C15 ZrCo2 [Fd-3m] by LDA -> magnetic moment per atom 0.00 μB per atom
europium iridium silicide EuIr2Si2 [I4/mmm] by revPBE+D3 (remark: in its own antiferromagnetic order) -> magnetic moment per atom 0.00 μB per atom
tetragonal Mn2Sb [P4/nmm] by r2SCAN -> magnetic moment per atom 0.29 μB per atom [experiment: saturation moment per atom 0.633 μB]
AlMnCu2 Heusler alloy by r2SCAN -> magnetic moment per atom 0.94 μB per atom [experiment: saturation moment per atom 1 μB (extrapolated to 0 K)]